{"compound": "amorphous ternary oxide containing indium and gallium in a mole ratio of 3 to 1", "system": "In atom (with a share of the trapped electrons; neighbours O at 2.17, 2.25, 2.26, 2.28 and 2.42 Å; nearest metal In at 3.11 Å; 3.41 Å from the defect) at interstitial H (charge -1; as a hydroxyl; nearest metals In at 2.5 Å, In at 2.5 Å, In at 2.8 Å, In at 3.0 Å and In at 3.1 Å)", "method": "r²SCAN", "remark": "not checked against measurements; a learned potential made the glass; it may ionize in a larger cell; metals trap two of the electrons, and in HSE06 such forms are almost never as stable as charge +1; includes a lasting rearrangement of the glass; without the cell's charged background, about 0.2 eV higher per unit of positive charge; with the core hole its sign may differ", "initial-state In 1s binding-energy shift (relative to its element's mean in the defect-free film) [eV]": 0.43, "initial-state In 1s binding-energy shift (relative to the same atom without the defect) [eV]": 0.76}
{"compound": "amorphous InGaZnO4 of low density (4.75 g/cm³)", "system": "In atom (bonded to 4 O; to 5 O without the defect; 2.43 Å from the defect) at an O vacancy (charge +2; the missing O was bonded to 1 In and 1 Ga; nearest metals In at 2.4 Å, Ga at 2.5 Å, In at 3.0 Å, Ga at 3.3 Å and Zn at 3.3 Å)", "method": "r²SCAN", "remark": "not checked against measurements; a learned potential made the glass; includes a lasting rearrangement of the glass; without the cell's charged background, about 0.2 eV higher per unit of positive charge; with the core hole its sign may differ", "initial-state In 1s binding-energy shift (relative to its element's mean in the defect-free film) [eV]": 1.19, "initial-state In 1s binding-energy shift (relative to the same atom without the defect) [eV]": 1.02}
{"compound": "amorphous ternary oxide containing indium and zinc in a mole ratio of 5 to 1", "system": "In atom (bonded to 5 O; to 6 O without the defect; 2.61 Å from the defect) at an O vacancy (charge 0; the missing O was bonded to 3 In and 1 Zn; nearest metals In at 1.8 Å, Zn at 2.4 Å, In at 2.6 Å, In at 2.7 Å and In at 3.0 Å)", "method": "r²SCAN", "remark": "not checked against measurements; a learned potential made the glass; it may ionize in a larger cell; with the core hole its sign may differ", "initial-state In 1s binding-energy shift (relative to its element's mean in the defect-free film) [eV]": 0.15, "initial-state In 1s binding-energy shift (relative to the same atom without the defect) [eV]": 0.13}
{"compound": "non-crystalline In–Ga–Zn oxide with [In]:[Ga]:[Zn] = 5:1:6", "system": "In atom (bonded to 4 O; to 5 O without the defect; 2.72 Å from the defect) at an O vacancy holding one H (charge -1; as H on metal; the missing O was bonded to 1 In, 1 Ga and 1 Zn; nearest metals Ga at 1.8 Å, Zn at 2.1 Å, In at 2.7 Å, In at 3.0 Å and Zn at 3.0 Å)", "method": "r²SCAN", "remark": "not checked against measurements; a learned potential made the glass; it may ionize in a larger cell; metals trap two of the electrons, and in HSE06 such forms are almost never as stable as charge +1; includes a lasting rearrangement of the glass; without the cell's charged background, about 0.2 eV higher per unit of positive charge; with the core hole its sign may differ", "initial-state In 1s binding-energy shift (relative to its element's mean in the defect-free film) [eV]": 0.03, "initial-state In 1s binding-energy shift (relative to the same atom without the defect) [eV]": 0.29}